Simulation summary

Mg2Al2SbN5 (space group P1); HSE; theoretical band gap 3.45 eV
Rh7Ga3 (space group C2/m); GGA-PBE; net magnetic moment 0.00 μB/atom
Li2Cu5S5 (space group P3m1), no spin; r²SCAN; formation energy -0.54 eV/atom
CsNbI3 (space group P63/mmc); GGA-PBE; theoretical least direct gap 0.93 eV
Sr7Fe2Se10 (space group C2/m); r²SCAN; largest atomic moment 3.42 μB; magnetisation 0.00 T; lead of parallel spins over the best other order -198 meV per magnetic atom
Sr3Pr4O9 (space group R3); r²SCAN; volume 18.2 Å³/atom
PbMnO(BO3) (space group Pnma); r²SCAN+U; density 6.40 g/cm³; energy above competing phases -29 meV/atom
chalcopyrite CuInTe2; HSE; theoretical least direct gap 0.97 eV; vs experimental value: band gap = 0.95 eV (chalcopyrite, 298 K)